DFT results

W diffusion along the bcc Mo Σ5[001](210) STGB
functional: r²SCAN
remark: this method missed its lab check
energy of the substitutional W above the most stable state of W there: 0.00 eV
energy of the W interstitial or interstitialcy above the most stable state of W there: 2.14 eV

W diffusion along the Σ11 (113)[1-10] symmetric tilt grain boundary in fcc Rh
functional: GGA-PBEsol
remark: the same calculation in r2SCAN missed its lab check
energy of the substitutional W above the most stable state of W there: 0.00 eV
energy of the pair of substitutional W and a vacancy on Rh sites above the most stable state of W there: 1.69 eV